Computed values

LiAsZr2O6 (P4/mmm, no. 123) by PBE => average volume per atom 13.8 Å3/atom